Computed values

vdW-DF-cx run on In1 Nb2 S4 Sc1 Se4 (Cm), free-standing 2D crystal, 1 layer (remark: doubtful) finished: workfunction = 5.47 eV
DFT (r2SCAN) run on C2 Nb1 Si1 (P3m1), point defect N(C) (site 1 of 6), 16.7% N finished: cell length a = 3.183 Å, length of lattice vector c = 16.55 Å, mean dopant-site bond length (CN = 4) = 2.042 Å, ΔV/V (per-atom volumes) = -1.415 %
PET-OMAD-S (machine-learned potential) run on WGeSi (C2/m) finished: E_f = -0.22 eV per atom
PBE+D3 run on aragonite-type SrCO3 finished: calculated Eg^dir = 4.465 eV
DFT-PBE run on CrB-type NiB, point defect Cu(Ni), 8.33% Cu finished: cell length a = 2.965 Å, cell parameter along the b axis = 7.382 Å, length of lattice vector c = 2.985 Å, mean dopant-site bond length (CN = 7) = 2.215 Å, ΔV/V (per-atom volumes) = 0.923 %
DFT-PBE run on Co1 Mn1 Ti2(110) slab (P4/mmm), 8.4 Å film finished: mean distance to the closest neighbouring atom = 2.501 Å, slab thickness between the outermost nuclei = 6.399 Å, shortest nearest-neighbor distance = 2.412 Å
DFT-PBE run on ordered Cs0.5K1.5Se3 (Cm) finished: average distance from Cs to its 8 nearest neighbors = 3.675 Å, average distance from K to its 8 nearest neighbors = 3.537 Å
DFT-PBEsol run on Cs1 La1 Si4 (C2221) finished: atomic volume = 23.9 Å3/atom
DFT (r2SCAN) run on RuIr (C2/m), (100) surface, 8.8 Å film finished: density of states N(E) averaged over approximately EF ± 0.2 eV = 1.146 states/eV per atom
DFT-PBE run on Co1 Cu2(11-20) slab (P-3m1), 5.0 Å film finished: density of states N(E) averaged over approximately EF ± 0.2 eV = 0.772 states/eV per atom, degree of spin polarisation around EF = -51.65 %, maximum site-projected spin moment = 1.820 Bohr magnetons
SevenNet-l3i5 (machine-learned potential) run on CuO (P42/mmc), N substituting for O, 1 in 16 finished: substitutional energy = 2.83 eV
DFT-PBE run on Ag1 Au5(100) slab (C2/m), 21.5 Å film finished: mean distance to the closest neighbouring atom = 2.918 Å, slab thickness between the outermost nuclei = 19.19 Å, shortest nearest-neighbor distance = 2.905 Å
hybrid DFT (HSE06) run on ordered GaTe0.25Se0.25S0.5, neutral point defect V(S) (site 1 of 2) in a sheet, 32-atom cell finished: calculated largest energy gap near the Fermi level = 1.520 eV, calculated energy gap between occupied and unoccupied states = 1.520 eV
PBE+D3(BJ) run on ordered WS0.5Se1.5 (P3m1), point defect As(S), 1 in 4 finished: cell length a = 3.261 Å, length of lattice vector c = 12.49 Å, mean dopant-site bond length (CN = 3) = 2.533 Å, ΔV/V (per-atom volumes) = 0.071 %
PET-MAD-S 1.6+D3(BJ) (machine-learned potential) run on Ag1 Bi1 P2 Se6 (R-3), free-standing 2D crystal, 2 layers finished: cleavage energy = 0.32 J/m²
DFT-PBE run on ordered Sc0.6In0.4N (C2/m), point defect Pb(In), 1 in 6 (remark: doubtful) finished: net μ_spin per cell = 0.251 Bohr magnetons, maximum site-projected spin moment = 0.033 Bohr magnetons